Computed values

crystal, case, functional, remark, C_Q (e²qQ/h) of ¹⁷O [MHz], electric field gradient asymmetry parameter
amorphous InGaZnO₄ (a-InGaZnO₄), "O atom (bonded to 2 In and 1 Zn; 2.64 Å from the defect) at an O vacancy holding two H (charge 0; as two H on metals; the missing O was bonded to 1 Ga and 3 Zn; nearest metals Zn at 1.7 Å, Zn at 1.9 Å, Zn at 2.5 Å, Ga at 3.1 Å and In at 3.4 Å)", r²SCAN, such values missed their lab check; a learned potential made the glass, 5.02, 0.60